{"compound": "M-phase (P21/c) ZrO₂ (011) film with 8 layers of metal ions and vacuum on both sides", "system": "adsorbate density 3 HCl/38 Å² on each face", "method": "r2SCAN+rVV10", "remark": "not checked against measurements", "change from the bulk in the spacing between cation layers 1 and 2 (counted from the surface, mean of both faces) [%]": 5.8, "change from the bulk in the spacing between cation layers 2 and 3 (counted from the surface, mean of both faces) [%]": -2.6, "change from the bulk in the spacing between cation layers 3 and 4 (counted from the surface, mean of both faces) [%]": 3.2, "change from the bulk in the spacing between cation layers 4 and 5 (counted from the surface, mean of both faces) [%]": -0.5}
{"compound": "pseudomorphic Au/Hf(0001)", "system": "3-monolayer film", "method": "r2SCAN+rVV10", "remark": "the slab's magnetism may be an artefact", "work function [eV]": 5.22, "shortest distance from the first layer to substrate Hf [Å]": 2.83, "magnitude of the top layer's Hirshfeld spin moment per atom [μB]": 0.00, "top layer's d-band centre relative to the Fermi level [eV]": -3.25}
{"compound": "pre-reaction complex of the gas-phase ligand exchange In(CH₃)₃ + SiH₃N(CH₃)₂ → In(N(CH₃)₂)(CH₃)₂ + SiH₃CH₃", "system": "in the singlet electronic state", "method": "ωB97X-D3(BJ)", "Si-C distance (bond that the reaction forms) [Å]": 3.52, "Si-C Mayer bond order (bond that the reaction forms)": 0.03}
{"compound": "bare (001) surface of monoclinic HfO₂", "system": "etch step F2(g) → F (on 1 Hf and 1 O) + F (on 2 Hf) (F2 breaking its F-F bond), 1.06 nm² supercell", "method": "RPBE//r2SCAN+rVV10", "remark": "not checked against measurements; the surface is metastable, as it has a lower form", "reaction energy (from the separated reactants to the product) [eV]": -2.94}
{"compound": "wurtzite-type Al₀.₇₅Y₀.₂₅N(0001) capacitor with N-terminated TaN(111) electrodes at zero bias", "system": "thickness = 8 cation planes, lower-concentration cation in ordered zigzag chains, misfit strain applied to the rock-salt TaN electrodes, abrupt interfaces and a single domain assumed", "method": "LDA on r2SCAN+rVV10 geometries", "remark": "the same calculation in r2SCAN+rVV10 missed its lab check; the electrode is strained by up to 7.8%; an electrode reconstructed; includes any change in the interface's bonding", "change in the electron barrier on polarization switching (pointing away from the electrode minus toward it) [eV]": -0.26}
{"compound": "reaction CpH* → (Cp)* + H* on Si-terminated MnP-type RhSi(011) (axes b < a < c)", "method": "RPBE//rev-vdW-DF2", "remark": "not checked against measurements", "reaction energy (each species adsorbed separately) [eV]": 0.36}
{"compound": "Ga dangling bond with two As and one O back-bond near the Al₂O₃/Ga-terminated GaAs(001) interface", "system": "0.8 Å into the GaAs from interface 1, the upper cation-terminated (001) face of GaAs against Al2O3, total charge 0, reaction: Ga• + H2O → Ga-OH + H", "method": "HSE", "remark": "one path at one site in one model; the released atom ends up bonded, not free; an end point may not be fully relaxed; more than one step, with one saddle converged; the products have a lower arrangement; not checked against measurements", "reverse barrier [eV]": 0.37}
{"compound": "Si₀.₅Ge₀.₅(100)-(2×1), initially with one Cl on each dimer atom, in which 0.8 Cl per nm² have been swapped for F", "system": "reaction Cl(surface) + HF(g) → F(surface) + HCl(g), 1.23 nm² supercell", "method": "RPA@PBEsol//r2SCAN+rVV10", "remark": "r2SCAN+rVV10 missed its lab check on metals; one random arrangement of the alloy", "mean reaction energy (from zero up to this coverage) [eV]": -0.14}
{"compound": "the reaction cyclo[CH2CH2CH2CH2CH2CH2CH2CH]* → cyclo[CH2CH2CH2CH2CH2CH2CHCH]* + H* on Rh(111)", "method": "harmonic transition-state theory on optB88-vdW//rev-vdW-DF2", "remark": "the same calculation in rev-vdW-DF2 missed its lab check on barriers", "log10 of the forward rate constant in s⁻¹ (200 °C)": 9.3, "log10 of the forward rate constant in s⁻¹ (300 °C)": 10.0, "log10 of the forward rate constant in s⁻¹ (400 °C)": 10.5, "log10 of the backward rate constant in s⁻¹ (300 °C, per site at unit coverages)": 4.8}
{"compound": "Ruddlesden-Popper form of Sr₃Ti₂O₇", "system": "(001) film clamped to the lattice of LaNiO3, space group Ccce", "method": "r2SCAN+rVV10", "remark": "not checked against measurements", "effective coordination number of Ti": 5.9, "largest displacement of Ti from its ideal site [Å]": 0.03, "largest displacement of O from its ideal site [Å]": 0.14}
{"compound": "4H-SiC", "system": "phosphorus-oxygen pair (P_C–Oᵢ), 4H structure, net charge -1, Cs-symmetric geometry", "method": "HSE06 at r2SCAN's lattice", "remark": "the structure may be metastable in r2SCAN", "bond length O-Si (the shortest at the defect) [Å]": 1.645}
{"compound": "gas-phase dissociation PCl2(OtBu)⁻ → PCl2⁻ + OtBu", "method": "ωB97M-V//ωB97X-D3(BJ)", "remark": "not checked against measurements", "dissociation energy at 0 K [eV]": 3.01}
{"compound": "amorphous oxide with a metal composition of In:Ga:Zn = 2:2:1", "system": "O atom (bonded to 1 In, 1 Ga and 2 Zn at 1.85 to 2.63 Å), pristine, quenched model 4", "method": "LAK on r2SCAN geometries", "remark": "such values missed their lab check; a learned potential made the glass", "quadrupole coupling C_Q of ¹⁷O [MHz]": -3.42}
{"compound": "10-cation-layer free-standing (112̄0) slab of hexagonal wurtzite ZnO (P63mc)", "system": "adsorbate density 3 HF/29 Å² on each face", "method": "one-shot HSE06 on r2SCAN+rVV10 orbitals and geometries", "remark": "not checked against measurements; sensitive to the arrangement of H; the k-mesh can miss a band edge", "electron affinity (from the bulk band edge, mean of both faces) [eV]": 5.29}
{"compound": "Si–C bond cleavage in the SiC or SiCO cluster model Si(CH₂SiH₃)₂F-CH₂SiH₃ by OH⁻ in aqueous solution", "system": "3 additional explicit water molecules, 1 M etchant, associative mechanism", "method": "ωB97M-V/SMD//B3LYP-D4", "remark": "this method missed its lab check", "Gibbs energy of the reactant complex relative to the separated reactants (25 °C) [kJ/mol]": 33.1, "Gibbs energy of the first transition state relative to the separated reactants (Si-O forms, 25 °C) [kJ/mol]": 48.7, "Gibbs energy of the intermediate relative to the separated reactants (adduct, 25 °C) [kJ/mol]": 12.3, "Gibbs energy of the second transition state relative to the separated reactants (Si-C breaks and H transfer, 25 °C) [kJ/mol]": 102.5, "Gibbs energy of the product complex relative to the separated reactants (25 °C) [kJ/mol]": -89.6}
{"compound": "aqueous oxidation of the Si-Si bond of Si(SiH3)(CH3)(OH)-SiH3 (a cluster model of silicon with carbon) by HO2⁻", "system": "multistep oxidation in 1 M etchant with 3 extra explicit solvent waters", "method": "PBE0-D3(BJ)/SMD//B3LYP-D4", "remark": "this method missed its lab check", "Gibbs energy barrier at 25 °C (largest rise from the reactants or any minimum reached first) [kJ/mol]": 48.1, "log10 of the Eyring rate per bond in s⁻¹ (25 °C, 1 mol/L of etchant)": 4.4}
{"compound": "Sb-doped polar orthorhombic ZrO₂ (Pca2₁) with Sb on 12.5% of cation sites and charge-compensating vacancies on 3.12% of O sites", "system": "zero pressure, one Zr₂₈Sb₄O₆₂ SQS", "method": "r²SCAN", "remark": "not checked against measurements; uncertain, as one strain is very soft", "Hill bulk modulus [GPa]": 96, "Hill shear modulus [GPa]": 43}
{"compound": "the reaction CH2CHC(O)CCHC* → CHCHC(O)CCHC* + H* on Mo(110)", "method": "rev-vdW-DF2", "C-H distance in the transition state (breaking bond) [Å]": 1.48, "magnitude of the transition state's imaginary frequency (rigid slab) [cm-1]": 1001, "net Bader charge on the adsorbate in the transition state [e]": -2.95, "zero-point correction to the forward barrier [eV]": -0.16}
{"compound": "amorphous oxide with a metal composition of In:Ga:Zn = 1:1:2", "system": "Zn atom (bonded to 3 O and 1 H; to 4 O without the defect; 1.82 Å from the defect) at an O vacancy holding one H (charge -1; as H on metal; the missing O was bonded to 1 In, 1 Ga and 2 Zn; nearest metals Zn at 2.0 Å, Ga at 2.0 Å, In at 2.1 Å, Zn at 2.3 Å and Zn at 3.4 Å)", "method": "HSE06 on r2SCAN geometries", "remark": "such values missed their lab check; a learned potential made the glass; it may ionize in a larger cell; metals trap two of the electrons, and in HSE06 such forms are almost never as stable as charge +1", "quadrupole coupling C_Q of ⁶⁷Zn [MHz]": 26.2}
{"compound": "*CCHCH₂CHC + *O → *CCHCHCHC + *OH on Ir(111)", "method": "harmonic transition-state theory on rev-vdW-DF2", "remark": "this method missed its lab check on barriers; a much lower path may exist", "log10 of the forward rate constant in s⁻¹ (200 °C, per site at unit coverages)": 0.9, "log10 of the forward rate constant in s⁻¹ (300 °C, per site at unit coverages)": 3.1, "log10 of the forward rate constant in s⁻¹ (400 °C, per site at unit coverages)": 4.6, "log10 of the backward rate constant in s⁻¹ (300 °C, per site at unit coverages)": 4.9}
{"compound": "Σ17 STGB with boundary plane (410) and tilt axis [001] in cubic-diamond Si", "method": "HSE", "remark": "not checked against measurements", "grain boundary energy [J/m²]": 0.665}
{"compound": "YPd", "space_group": "Cmcm", "method": "PBEsol + Boltzmann transport", "remark": "the same calculation in r2SCAN missed its lab check", "phonon-limited resistivity at 373 K (along a) [μΩ cm]": 18.2, "phonon-limited resistivity at 373 K (along b) [μΩ cm]": 31.1, "phonon-limited resistivity at 373 K (along c) [μΩ cm]": 13.0, "phonon-limited resistivity at 373 K (averaged over directions) [μΩ cm]": 18.3}
{"compound": "the reaction CH3CH2CH2* → CH3CH2CH* + H* on Si/Ti-terminated C54-TiSi2(131) (axes a < b < c)", "method": "r2SCAN+rVV10//rev-vdW-DF2", "remark": "the same calculation in rev-vdW-DF2 missed its lab check", "activation barrier from the adsorbed reactant [eV]": 0.83}
{"compound": "+2 charged peroxide defect (self-trapped holes) in melt-quenched amorphous InGaZnO₄ (3 K/ps)", "system": "on atoms at most a few Å from an O site at the VB maximum, starting bond distances to Ga/Zn/Zn = 1.82/1.89/1.90 Å", "method": "HSE06 (relaxed in HSE06)", "remark": "a learned potential made the glass; not checked against measurements, and a related check on crystals missed; one site in one model", "transition level below conduction band (+2/0) [eV]": 1.74, "transition level above valence band (+2/0) [eV]": 1.03}